Computed values

According to TASK, interstitial hydrogen near the Si(001)/SiO$_2$ interface (model 2) (7.0 Å on the Si side of interface 2, coordinated by 2 Si at charge +1 and by 1 Si at charge -1) (remark: one site in one model; shallow levels aren't counted; its depth differs with its charge) has a stable charge with the Fermi level at the VBM of Si of 1 e and a stable charge with the Fermi level at the CBM of Si of -1 e.